Simulation summary

Task: estimate the HSE06 result for ZrNbGa in I4/mmm.
Answer: N(E) within ~0.4 eV of E_F 0.636 states/eV per atom

Task: estimate the MS2 result for AlBAs₂ in P4̄m2 (+1.6% uniaxial strain along [001], other dimensions held).
Answer: energy relative to the unstrained structure 2.861 meV per atom and axial stress under uniaxial loading (tensile positive) 3.182 GPa